Computed values

monoclinic BaGe7N10 in Pc | r²SCAN+rVV10 | density ρ: 5.26 g/cc | energy relative to competing phases: 31 meV per atom | atomisation energy per atom: 4.72 eV/atom
pyrophanite (TiMnO3) | r²SCAN | density ρ: 4.66 g/cc | energy relative to competing phases: -34 meV per atom | atomisation energy per atom: 6.11 eV/atom; vs experimental value: density = 4.54 g/cm³ (298 K)
rhombohedral Al2CaSb2O7 in R32 | r²SCAN | density ρ: 4.10 g/cc | energy relative to competing phases: 54 meV per atom | atomisation energy per atom: 5.36 eV/atom
Cu3Co3Te2O12 in I213 | r²SCAN+U | density ρ: 6.13 g/cc | energy relative to competing phases: 18 meV per atom
Sr7Al12HfO24Se2 in Cm | r²SCAN | density ρ: 3.45 g/cc | energy relative to competing phases: 82 meV per atom | atomisation energy per atom: 6.10 eV/atom
tetragonal ErAsSe in P4/nmm | r²SCAN+rVV10 | density ρ: 8.35 g/cc | energy relative to competing phases: 17 meV per atom | electronic density of states at the Fermi level N(E_F): 0.13 per eV per atom
Ag16Mg8InGa7F56 in C2/m | r²SCAN | density ρ: 5.20 g/cc | energy relative to competing phases: 2 meV per atom | atomisation energy per atom: 4.04 eV/atom
Ni6InTe2 in I4mm | GGA-PBEsol | density ρ: 9.01 g/cc | energy relative to competing phases: 3 meV per atom | electronic density of states at the Fermi level N(E_F): 0.62 per eV per atom
NaAg7Au8F32 in I422 | PBE0 | density ρ: 6.57 g/cc | energy relative to competing phases: 0 meV per atom
monoclinic W5Li7O16 in Cm | r²SCAN | density ρ: 7.16 g/cc | energy relative to competing phases: 65 meV per atom | atomisation energy per atom: 5.72 eV/atom
ZnInAsTe in Pmn21 | r²SCAN+rVV10 | density ρ: 5.65 g/cc | energy relative to competing phases: 8 meV per atom | atomisation energy per atom: 2.91 eV/atom
Ta2NiP in P21/m | r²SCAN | density ρ: 13.18 g/cc | energy relative to competing phases: -1 meV per atom | atomisation energy per atom: 6.71 eV/atom | electronic density of states at the Fermi level N(E_F): 0.43 per eV per atom
murdochite-type MnMg6O8 | r²SCAN+U+rVV10 | density ρ: 3.75 g/cc | energy relative to competing phases: -12 meV per atom
Ca15Cu16VO32 in Fmm2 | r²SCAN+U | density ρ: 4.85 g/cc | energy relative to competing phases: 61 meV per atom | electronic density of states at the Fermi level N(E_F): 0.08 per eV per atom
Sr6Ga3O in Cmc21 | r²SCAN | density ρ: 3.57 g/cc | energy relative to competing phases: 112 meV per atom | atomisation energy per atom: 3.01 eV/atom | electronic density of states at the Fermi level N(E_F): 0.34 per eV per atom
rhombohedral Mo2PbTl2O8 in R-3m | r²SCAN+rVV10 | density ρ: 6.99 g/cc | energy relative to competing phases: 27 meV per atom | atomisation energy per atom: 5.06 eV/atom
monoclinic Pt2Ge5 in C2/c | DFT-LDA | density ρ: 10.41 g/cc | energy relative to competing phases: 52 meV per atom | electronic density of states at the Fermi level N(E_F): 0.24 per eV per atom
ScZr5N6 in C2/m | r²SCAN | density ρ: 6.79 g/cc | energy relative to competing phases: 7 meV per atom | atomisation energy per atom: 7.10 eV/atom | electronic density of states at the Fermi level N(E_F): 0.28 per eV per atom
KLiF2 in P4/nmm | r²SCAN | density ρ: 2.66 g/cc | energy relative to competing phases: 7 meV per atom | atomisation energy per atom: 4.09 eV/atom
C40 TaSi2 | r²SCAN | density ρ: 9.11 g/cc | atomisation energy per atom: 6.22 eV/atom | electronic density of states at the Fermi level N(E_F): 0.313 per eV per atom; vs experimental value: density = 9.14 g/cm³ (given as specific gravity)
tetragonal GaGe2Bi in I-42d | r²SCAN+rVV10 | density ρ: 6.49 g/cc | energy relative to competing phases: 108 meV per atom | atomisation energy per atom: 3.32 eV/atom | electronic density of states at the Fermi level N(E_F): 0.07 per eV per atom
orthorhombic AlGaInSb3 in Imm2 | r²SCAN+rVV10 | density ρ: 5.21 g/cc | energy relative to competing phases: 13 meV per atom | atomisation energy per atom: 3.17 eV/atom
monoclinic Sc2GeO5 in C2/c | r²SCAN+rVV10 | density ρ: 4.00 g/cc | energy relative to competing phases: 15 meV per atom | atomisation energy per atom: 6.51 eV/atom
triclinic ordered Hf0.875Zr0.125O2 in P1 | r²SCAN0 | density ρ: 9.66 g/cc | energy relative to competing phases: 0 meV per atom
monoclinic VFeTe2 in P21/c | r²SCAN | density ρ: 5.98 g/cc | energy relative to competing phases: 29 meV per atom | atomisation energy per atom: 3.85 eV/atom
rhombohedral La2TeI2 in R-3m | r²SCAN+D4 | density ρ: 5.58 g/cc | energy relative to competing phases: -8 meV per atom | electronic density of states at the Fermi level N(E_F): 0.51 per eV per atom
AgAlSiSe4 in I-4 | r²SCAN+rVV10 | density ρ: 4.55 g/cc | energy relative to competing phases: 6 meV per atom | atomisation energy per atom: 3.84 eV/atom
monoclinic LiZr2P3O12 in P21/c | r²SCAN+rVV10 | density ρ: 3.23 g/cc | energy relative to competing phases: -13 meV per atom | atomisation energy per atom: 6.22 eV/atom; vs experimental value: LiZr2P3O12 (phase not stated): density = 3.14 g/cm³ (single crystal, directly measured density)
hexagonal PbPdEr in P-62m | r²SCAN | density ρ: 12.06 g/cc | energy relative to competing phases: -36 meV per atom | electronic density of states at the Fermi level N(E_F): 0.29 per eV per atom
BiIn2GaS6 in P21/m | r²SCAN+rVV10 | density ρ: 4.99 g/cc | energy relative to competing phases: -3 meV per atom | atomisation energy per atom: 3.65 eV/atom
orthorhombic Mo3TiB4 in Amm2 | r²SCAN | density ρ: 7.67 g/cc | energy relative to competing phases: 5 meV per atom | atomisation energy per atom: 6.48 eV/atom | electronic density of states at the Fermi level N(E_F): 0.45 per eV per atom
tetragonal IrTi3O in I4/mcm | r²SCAN | density ρ: 8.70 g/cc | energy relative to competing phases: 6 meV per atom | atomisation energy per atom: 6.40 eV/atom | electronic density of states at the Fermi level N(E_F): 0.54 per eV per atom